Relaxed structures from a DFT study of InMe3 adsorbed on bare RuO2(110)

They can include metastable forms and reference structures, such as a clean host or a free molecule. Learned potentials proposed many of the starting structures, and made any amorphous part.

A slab (C3H9InO72Ru36, net moment 8.6 μB), relaxed in r2SCAN+rVV10 with the first 36 atoms held:
121
Lattice="11.253 0 0 -4.1649 10.4539 0 0 0 30" pbc="T T F"
O 0 0 5
O 8.683 1.742 5
O 6.114 3.484 5
O 3.544 5.227 5
O 0.975 6.969 5
O -1.594 8.711 5
O 2.367 0.725 6.229
Ru 4.341 0.871 6.229
Ru 9.967 0.871 6.229
O 6.316 1.017 6.229
O -0.202 2.467 6.229
Ru 1.772 2.613 6.229
Ru 7.398 2.613 6.229
O 3.747 2.759 6.229
O 8.481 4.21 6.229
Ru -0.797 4.356 6.229
Ru 4.829 4.356 6.229
O 1.177 4.501 6.229
O 5.911 5.952 6.229
Ru 2.26 6.098 6.229
Ru 7.886 6.098 6.229
O -1.392 6.244 6.229
O 3.342 7.694 6.229
Ru -0.31 7.84 6.229
Ru 5.316 7.84 6.229
O 7.29 7.986 6.229
O 0.773 9.436 6.229
Ru -2.879 9.582 6.229
Ru 2.747 9.582 6.229
O 4.721 9.728 6.229
O 0 0 7.457
O 8.683 1.742 7.457
O 6.114 3.484 7.457
O 3.544 5.227 7.457
O 0.975 6.969 7.457
O -1.594 8.711 7.457
O 4.34 0.868 8.1
O 1.773 2.612 8.101
O -0.795 4.359 8.101
O 7.888 6.103 8.101
O 5.318 7.842 8.101
O 2.745 9.58 8.101
Ru 3.058 1.742 9.326
Ru 0.487 3.483 9.326
Ru -2.08 5.232 9.326
Ru 6.602 6.97 9.327
Ru 4.033 8.713 9.326
Ru 1.459 10.45 9.325
Ru 0.002 0 9.412
O 1.976 0.147 9.383
O 6.703 1.596 9.369
Ru 8.676 1.748 9.407
O -0.598 1.889 9.384
O 4.142 3.337 9.383
Ru 6.115 3.484 9.419
O 8.087 3.637 9.368
O 1.573 5.079 9.383
Ru 3.547 5.226 9.419
O 5.522 5.372 9.382
O -0.997 6.825 9.394
Ru 0.978 6.967 9.418
O 2.953 7.114 9.381
O 7.683 8.565 9.384
Ru -1.596 8.713 9.435
O 0.378 8.855 9.394
O 5.112 10.311 9.386
O 4.341 0.869 10.566
O 1.774 2.613 10.565
O -0.796 4.359 10.562
O 7.887 6.1 10.568
O 5.316 7.838 10.564
O 2.742 9.579 10.563
O 0.014 -0.001 11.343
O 8.635 1.777 11.321
O 3.558 5.221 11.347
O 6.121 3.481 11.361
O 1.005 6.956 11.357
O -1.603 8.711 11.37
Ru 4.344 0.872 12.419
Ru 1.772 2.608 12.419
Ru -0.796 4.358 12.414
Ru 7.89 6.1 12.421
Ru 5.32 7.841 12.417
Ru 2.744 9.581 12.416
Ru 9.94 0.89 12.55
O -0.205 2.476 12.548
O 4.71 9.728 12.545
O 2.373 0.726 12.62
O 6.304 0.997 12.626
O 3.733 2.736 12.623
O 8.497 4.232 12.629
O 1.169 4.47 12.633
O 5.93 5.974 12.625
O -1.39 6.235 12.6
O 3.367 7.714 12.637
Ru -0.274 7.813 12.607
O 7.284 7.983 12.611
O 0.775 9.442 12.612
Ru -2.91 9.598 12.62
Ru 7.397 2.617 12.674
Ru 4.833 4.355 12.673
Ru 2.283 6.082 12.694
O 11.189 0.042 13.848
O 6.113 3.485 13.796
O 3.558 5.22 13.818
O 1.021 6.939 13.787
O 8.688 1.742 13.878
O -1.6 8.685 13.9
H -0.667 10.178 15.003
C -1.211 9.231 15.139
H 0.167 3.106 15.209
H 4.317 9.102 15.206
In 9.963 0.87 15.505
H -0.555 8.524 15.653
H -2.101 9.428 15.743
C -0.115 2.556 16.109
C 4.605 9.648 16.105
H 0.792 2.241 16.625
H 3.704 9.982 16.618
H -0.681 3.219 16.763
H 5.156 8.976 16.762

The free adsorbate (C3H9In), relaxed in r2SCAN+rVV10:
13
C3H9In
In -0.006 -0.003 -0.002
C 1.178 -1.605 -0.861
H 2.037 -1.182 -1.386
H 0.604 -2.206 -1.564
H 1.566 -2.253 -0.073
C 0.79 1.15 1.653
H 1.873 1.063 1.722
H 0.36 0.781 2.587
H 0.52 2.203 1.561
C -1.974 0.452 -0.793
H -1.869 0.967 -1.75
H -2.539 -0.463 -0.973
H -2.54 1.095 -0.12

A slab (C3H9InO72Ru36, net moment 5.6 μB), relaxed in rev-vdW-DF2 with the first 36 atoms held:
121
Lattice="11.316 0 0 -4.1882 10.5124 0 0 0 30.168" pbc="T T F"
O 0 0 5.028
O 8.732 1.752 5.028
O 6.148 3.503 5.028
O 3.564 5.256 5.028
O 0.981 7.008 5.028
O -1.603 8.76 5.028
O 2.38 0.729 6.264
Ru 4.365 0.876 6.264
Ru 10.023 0.876 6.264
O 6.351 1.023 6.264
O -0.203 2.481 6.264
Ru 1.782 2.628 6.264
Ru 7.439 2.628 6.264
O 3.768 2.775 6.264
O 8.528 4.234 6.264
Ru -0.802 4.38 6.264
Ru 4.856 4.38 6.264
O 1.184 4.526 6.264
O 5.944 5.985 6.264
Ru 2.273 6.132 6.264
Ru 7.93 6.132 6.264
O -1.4 6.279 6.264
O 3.361 7.737 6.264
Ru -0.312 7.884 6.264
Ru 5.346 7.884 6.264
O 7.331 8.031 6.264
O 0.777 9.489 6.264
Ru -2.895 9.636 6.264
Ru 2.762 9.636 6.264
O 4.747 9.783 6.264
O 0 0 7.499
O 8.732 1.752 7.499
O 6.148 3.503 7.499
O 3.564 5.256 7.499
O 0.981 7.008 7.499
O -1.603 8.76 7.499
O 4.365 0.877 8.155
O 1.784 2.627 8.155
O -0.803 4.381 8.158
O 7.928 6.134 8.163
O 5.348 7.883 8.164
O 2.764 9.635 8.158
Ru 5.657 0.001 9.367
O 1.981 0.139 9.43
O 6.752 1.613 9.428
Ru 3.074 1.752 9.372
O -0.603 1.891 9.427
O 4.168 3.365 9.431
Ru 0.492 3.503 9.367
O 8.128 3.644 9.428
O 1.584 5.117 9.428
Ru 9.216 5.26 9.376
O 5.545 5.396 9.432
O -1.001 6.87 9.429
Ru 6.638 7.008 9.388
O 2.961 7.147 9.428
O 7.732 8.621 9.432
Ru 4.061 8.756 9.376
O 0.377 8.899 9.427
O 5.149 10.373 9.429
Ru 0 0 9.456
Ru 8.732 1.752 9.456
Ru 6.148 3.504 9.456
Ru 3.564 5.256 9.456
Ru 0.98 7.008 9.456
Ru -1.603 8.76 9.456
O 4.365 0.877 10.6
O 1.784 2.627 10.6
O -0.799 4.378 10.588
O 7.931 6.132 10.616
O 5.346 7.884 10.616
O 2.759 9.639 10.588
O 11.312 0.004 11.389
O 8.733 1.753 11.389
O 6.153 3.502 11.389
O 3.561 5.26 11.389
O 0.981 7.009 11.389
O -1.599 8.758 11.389
Ru 4.362 0.88 12.475
Ru 1.787 2.626 12.475
Ru -0.79 4.373 12.461
Ru 7.944 6.124 12.525
Ru 5.333 7.894 12.525
Ru 2.751 9.645 12.461
O 2.393 0.747 12.63
O 6.332 1.007 12.63
O -0.182 2.498 12.631
O 3.757 2.759 12.629
O 8.564 4.242 12.599
O 1.177 4.503 12.63
O 5.96 6.008 12.599
O -1.394 6.245 12.598
O 3.356 7.773 12.599
O 7.318 8.011 12.597
O 0.784 9.515 12.631
O 4.714 9.776 12.598
Ru 10.021 0.871 12.694
Ru 7.445 2.634 12.694
Ru 4.863 4.39 12.685
Ru 2.276 6.139 12.694
Ru -0.315 7.879 12.694
Ru -2.902 9.628 12.684
O 8.733 1.752 13.794
O 6.166 3.532 13.806
O 3.584 5.282 13.806
O 0.98 7.009 13.794
O -1.623 8.735 13.806
O 7.111 10.485 13.807
H 7.294 5.415 14.569
H 4.917 7.026 14.568
H 8.369 6.987 14.556
H 5.981 8.607 14.555
C 8.019 6.077 15.082
C 5.262 7.946 15.08
H 8.876 5.495 15.437
H 4.404 8.527 15.433
In 6.655 7.033 16.521
C 6.656 7.08 18.681
H 5.816 6.475 19.046
H 6.521 8.114 19.021
H 7.596 6.676 19.073

A slab (C3H9InO72Ru36, net moment 7.9 μB), relaxed in vdW-DF2 with the first 36 atoms held:
121
Lattice="11.6063 0 0 -4.2956 10.7821 0 0 0 30.942" pbc="T T F"
O 0 0 5.157
O 8.956 1.797 5.157
O 6.306 3.593 5.157
O 3.655 5.391 5.157
O 1.006 7.188 5.157
O -1.644 8.985 5.157
O 2.441 0.748 6.425
Ru 4.477 0.898 6.425
Ru 10.28 0.898 6.425
O 6.514 1.049 6.425
O -0.208 2.545 6.425
Ru 1.828 2.695 6.425
Ru 7.63 2.695 6.425
O 3.865 2.846 6.425
O 8.747 4.342 6.425
Ru -0.822 4.493 6.425
Ru 4.981 4.493 6.425
O 1.214 4.642 6.425
O 6.097 6.139 6.425
Ru 2.331 6.29 6.425
Ru 8.134 6.29 6.425
O -1.436 6.44 6.425
O 3.447 7.936 6.425
Ru -0.32 8.086 6.425
Ru 5.483 8.086 6.425
O 7.519 8.237 6.425
O 0.797 9.732 6.425
Ru -2.969 9.883 6.425
Ru 2.833 9.883 6.425
O 4.869 10.034 6.425
O 0 0 7.691
O 8.956 1.797 7.691
O 6.306 3.593 7.691
O 3.655 5.391 7.691
O 1.006 7.188 7.691
O -1.644 8.985 7.691
O 4.477 0.899 8.366
O 1.829 2.695 8.366
O -0.824 4.494 8.368
O 8.132 6.291 8.374
O 5.485 8.085 8.374
O 2.835 9.883 8.368
Ru 5.802 0.001 9.614
Ru 3.153 1.797 9.619
Ru 0.504 3.593 9.614
Ru 9.453 5.395 9.622
Ru 6.809 7.188 9.634
Ru 4.164 8.981 9.622
Ru 0 0 9.7
O 2.034 0.146 9.673
O 6.923 1.651 9.671
Ru 8.956 1.797 9.699
O -0.616 1.943 9.67
O 4.273 3.448 9.674
Ru 6.306 3.594 9.7
O 8.339 3.741 9.672
O 1.623 5.245 9.671
Ru 3.655 5.391 9.7
O 5.689 5.537 9.675
O -1.029 7.042 9.672
Ru 1.006 7.188 9.699
O 3.04 7.334 9.672
O 7.928 8.839 9.676
Ru -1.644 8.985 9.7
O 0.388 9.131 9.67
O 5.278 10.635 9.672
O 4.478 0.899 10.885
O 1.829 2.695 10.885
O -0.819 4.49 10.874
O 8.133 6.289 10.9
O 5.484 8.085 10.9
O 2.83 9.886 10.874
O -0.001 0.003 11.68
O 8.957 1.798 11.678
O 6.309 3.593 11.68
O 3.654 5.393 11.68
O 1.006 7.189 11.678
O -1.641 8.985 11.68
Ru 4.476 0.901 12.803
Ru 1.832 2.694 12.803
Ru -0.813 4.487 12.789
Ru 8.146 6.283 12.843
Ru 5.473 8.095 12.844
Ru 2.825 9.89 12.789
O 8.781 4.353 12.947
O -1.432 6.406 12.944
O 3.445 7.971 12.947
O 7.506 8.216 12.946
O 4.837 10.025 12.944
O 2.457 0.769 12.974
Ru 10.277 0.897 13.031
O 6.496 1.03 12.973
O -0.188 2.566 12.975
Ru 7.637 2.699 13.032
O 3.851 2.826 12.973
Ru 4.987 4.501 13.023
O 1.203 4.618 12.973
O 6.113 6.162 12.952
Ru 2.332 6.296 13.032
Ru -0.319 8.081 13.031
O 0.809 9.759 12.975
Ru -2.974 9.878 13.022
O 8.957 1.797 14.16
O 6.318 3.609 14.159
O 3.666 5.408 14.159
O 1.005 7.188 14.16
O -1.655 8.968 14.16
O 7.299 10.766 14.16
H 7.521 5.563 15.114
H 8.562 7.099 15.054
H 5.039 7.247 15.11
H 6.081 8.783 15.051
C 8.223 6.228 15.625
C 5.394 8.146 15.62
H 9.077 5.668 15.997
H 4.556 8.732 15.988
In 6.849 7.25 17.09
C 6.893 7.361 19.304
H 6.768 8.399 19.606
H 6.065 6.768 19.692
H 7.837 6.969 19.674

A slab (C3H9InO72Ru36, net moment 4 μB), relaxed in rev-vdW-DF2 with the first 36 atoms held:
121
Lattice="11.316 0 0 -4.1882 10.5124 0 0 0 30.168" pbc="T T F"
O 0 0 5.028
O 8.732 1.752 5.028
O 6.148 3.503 5.028
O 3.564 5.256 5.028
O 0.981 7.008 5.028
O -1.603 8.76 5.028
O 2.38 0.729 6.264
Ru 4.365 0.876 6.264
Ru 10.023 0.876 6.264
O 6.351 1.023 6.264
O -0.203 2.481 6.264
Ru 1.782 2.628 6.264
Ru 7.439 2.628 6.264
O 3.768 2.775 6.264
O 8.528 4.234 6.264
Ru -0.802 4.38 6.264
Ru 4.856 4.38 6.264
O 1.184 4.526 6.264
O 5.944 5.985 6.264
Ru 2.273 6.132 6.264
Ru 7.93 6.132 6.264
O -1.4 6.279 6.264
O 3.361 7.737 6.264
Ru -0.312 7.884 6.264
Ru 5.346 7.884 6.264
O 7.331 8.031 6.264
O 0.777 9.489 6.264
Ru -2.895 9.636 6.264
Ru 2.762 9.636 6.264
O 4.747 9.783 6.264
O 0 0 7.499
O 8.732 1.752 7.499
O 6.148 3.503 7.499
O 3.564 5.256 7.499
O 0.981 7.008 7.499
O -1.603 8.76 7.499
O 4.365 0.872 8.158
O 1.782 2.628 8.159
O -0.797 4.384 8.159
O 7.933 6.135 8.158
O 5.345 7.884 8.159
O 2.761 9.632 8.158
O 1.98 0.141 9.432
O 6.755 1.606 9.421
Ru 3.075 1.752 9.376
O -0.607 1.895 9.435
O 4.172 3.362 9.43
Ru 0.491 3.505 9.377
Ru 6.158 3.498 9.437
O 8.136 3.644 9.421
O 1.585 5.116 9.437
Ru -2.089 5.26 9.375
O 5.548 5.394 9.431
O -0.997 6.87 9.441
Ru 6.637 7.008 9.375
O 2.963 7.147 9.438
O 7.73 8.622 9.431
Ru 4.054 8.761 9.377
O 0.378 8.897 9.442
O 5.144 10.376 9.435
Ru 1.469 10.508 9.375
Ru -0.002 0.002 9.452
Ru 8.731 1.754 9.465
Ru 3.567 5.254 9.457
Ru 0.984 7.007 9.466
Ru -1.605 8.761 9.46
O 4.364 0.869 10.602
O 1.786 2.633 10.603
O -0.801 4.381 10.606
O 7.936 6.136 10.599
O 5.34 7.881 10.603
O 2.762 9.637 10.604
O 11.306 0.011 11.385
O 8.729 1.756 11.417
O 6.187 3.481 11.355
O 3.56 5.258 11.408
O 0.982 7.007 11.415
O -1.628 8.779 11.406
Ru 4.365 0.873 12.481
Ru 1.784 2.637 12.483
Ru -0.801 4.385 12.487
Ru 7.934 6.139 12.478
Ru 5.343 7.881 12.484
Ru 2.763 9.642 12.486
O 2.394 0.765 12.649
O 6.327 1.009 12.641
O -0.183 2.511 12.643
O 3.768 2.76 12.585
O 8.538 4.267 12.641
Ru 4.897 4.355 12.601
O 1.179 4.521 12.626
O 5.961 5.993 12.578
O -1.405 6.268 12.621
O 3.362 7.749 12.632
O 7.306 8.01 12.639
O 0.791 9.498 12.628
O 4.732 9.757 12.641
Ru 10.033 0.873 12.7
Ru 7.423 2.645 12.706
Ru 2.293 6.117 12.662
Ru -0.343 7.905 12.656
Ru -2.93 9.663 12.716
O 8.729 1.758 13.751
O 3.626 5.221 13.839
O -1.631 8.777 13.767
O 11.308 0.004 13.868
O 6.127 3.531 13.956
O 0.958 6.994 13.967
H 1.998 8.453 15.044
C 1.339 7.572 15.198
H 5.55 7.174 15.445
H 3.505 2.265 15.46
H 7.067 6.22 15.501
In 4.938 4.535 15.581
H 0.439 7.902 15.741
H 1.89 6.829 15.797
C 6.066 6.338 15.941
C 3.779 2.883 16.326
H 2.867 3.24 16.82
H 4.365 2.282 17.032
H 6.17 6.566 17.008

A slab (C3H9InO72Ru36, net moment 5.9 μB), relaxed in vdW-DF2 with the first 36 atoms held:
121
Lattice="11.6063 0 0 -4.2956 10.7821 0 0 0 30.942" pbc="T T F"
O 0 0 5.157
O 8.956 1.797 5.157
O 6.306 3.593 5.157
O 3.655 5.391 5.157
O 1.006 7.188 5.157
O -1.644 8.985 5.157
O 2.441 0.748 6.425
Ru 4.477 0.898 6.425
Ru 10.28 0.898 6.425
O 6.514 1.049 6.425
O -0.208 2.545 6.425
Ru 1.828 2.695 6.425
Ru 7.63 2.695 6.425
O 3.865 2.846 6.425
O 8.747 4.342 6.425
Ru -0.822 4.493 6.425
Ru 4.981 4.493 6.425
O 1.214 4.642 6.425
O 6.097 6.139 6.425
Ru 2.331 6.29 6.425
Ru 8.134 6.29 6.425
O -1.436 6.44 6.425
O 3.447 7.936 6.425
Ru -0.32 8.086 6.425
Ru 5.483 8.086 6.425
O 7.519 8.237 6.425
O 0.797 9.732 6.425
Ru -2.969 9.883 6.425
Ru 2.833 9.883 6.425
O 4.869 10.034 6.425
O 0 0 7.691
O 8.956 1.797 7.691
O 6.306 3.593 7.691
O 3.655 5.391 7.691
O 1.006 7.188 7.691
O -1.644 8.985 7.691
O 4.477 0.896 8.368
O 1.829 2.697 8.368
O -0.819 4.496 8.369
O 8.136 6.292 8.368
O 5.482 8.086 8.368
O 2.833 9.882 8.368
Ru 3.155 1.799 9.62
Ru 0.503 3.595 9.622
Ru -2.143 5.394 9.621
Ru 6.807 7.186 9.62
Ru 4.158 8.986 9.622
Ru 1.507 10.778 9.621
Ru 0 0.001 9.702
O 2.033 0.148 9.673
O 6.926 1.647 9.669
Ru 8.957 1.798 9.706
O -0.618 1.945 9.676
O 4.276 3.447 9.676
Ru 6.314 3.589 9.69
O 8.346 3.74 9.667
O 1.621 5.246 9.68
Ru 3.654 5.393 9.696
O 5.691 5.535 9.675
O -1.025 7.044 9.686
Ru 1.007 7.188 9.718
O 3.038 7.336 9.679
O 7.925 8.84 9.674
Ru -1.647 8.987 9.701
O 0.389 9.129 9.685
O 5.277 10.638 9.678
O 4.478 0.892 10.884
O 1.829 2.7 10.884
O -0.82 4.495 10.889
O 8.137 6.292 10.882
O 5.478 8.083 10.886
O 2.832 9.882 10.887
O -0.004 0.009 11.682
O 8.959 1.8 11.701
O 6.342 3.575 11.661
O 3.649 5.401 11.688
O 1.008 7.187 11.718
O -1.667 9.006 11.689
Ru 4.48 0.899 12.805
Ru 1.833 2.703 12.806
Ru -0.819 4.5 12.812
Ru 8.137 6.294 12.803
Ru 5.481 8.085 12.808
Ru 2.834 9.887 12.809
O 3.867 2.839 12.911
Ru 5.008 4.481 12.921
O 6.109 6.146 12.917
O 2.463 0.788 12.997
Ru 10.285 0.901 13.034
O 6.495 1.033 12.979
O -0.187 2.578 12.987
Ru 7.631 2.701 13.038
O 8.76 4.374 12.983
O 1.216 4.636 12.965
Ru 2.359 6.268 12.998
O -1.441 6.436 12.955
O 3.45 7.944 12.981
Ru -0.359 8.112 12.985
O 7.494 8.209 12.99
O 0.808 9.739 12.971
O 4.852 10.009 12.982
Ru -2.986 9.9 13.063
O 8.958 1.799 14.14
O 0.004 0 14.193
O 3.725 5.343 14.223
O -1.679 9.006 14.158
O 6.274 3.62 14.271
O 0.978 7.163 14.318
H 1.966 8.561 15.529
C 1.313 7.681 15.615
In 4.994 4.485 16.005
H 4.241 1.858 16.05
H 7.154 6.163 16.104
H 5.66 7.14 16.087
H 0.394 7.97 16.131
H 2.778 2.878 16.15
H 1.837 6.908 16.183
C 3.785 2.721 16.537
C 6.159 6.279 16.534
H 3.748 2.562 17.613
H 6.234 6.413 17.611
